Computed values

Crystal; Symmetry; Theory; Remark; Energy of mixing from Fr2NaGaF6 and Fr2NaGaCl6 in the Fm-3m structure [meV/atom]
Fr2NaGaCl3F3; Fmm2; hybrid DFT (HSE06); doubtful: it includes the strain energy of another functional's geometry; 41.53
Fr2NaGaClF5; I4mm; DFT (PBEsol); doubtful: the cell and its end members may not have kept one structure; 44.43
tetragonal Fr2NaGaCl5F; I4mm, No. 107; N12; doubtful: it includes the strain energy of another functional's geometry; 14.53